We ran RPBE on PBEsol geometries on substitutional Cr on the Pt site at the 1/2⟨110⟩ 60° dislocation in platinum (Pt) [Fm-3m] (Burgers vector b = 1/2⟨110⟩, ξ = ⟨110⟩, glide on (111), linear defect density of 1 per 8.3 Å) (remark: the same calculation in r2SCAN missed its lab check in other metals) and found that its binding energy to the dislocation (positive if they attract) is 0.02 eV.
We ran r2SCAN+rVV10 on one triplet O2 molecule in amorphous Ga2O3 (at one cell's lowest site, centred 2.08 Å from the nearest atom of the undisturbed glass, closest contact O to O 2.57 Å, at rest) (remark: a learned potential made the glass; the search can miss sites where the gas takes an electron or reacts) and found that its harmonic wavenumber of the guest with the glass held still (highest mode) is 1610 cm-1, its harmonic wavenumber of the guest with the glass held still (2nd highest mode) is 260 cm-1, its harmonic wavenumber of the guest with the glass held still (3rd highest mode) is 240 cm-1, its harmonic wavenumber of the guest with the glass held still (4th highest mode) is 160 cm-1, its harmonic wavenumber of the guest with the glass held still (5th highest mode) is 150 cm-1 and its harmonic wavenumber of the guest with the glass held still (6th highest mode) is 110 cm-1.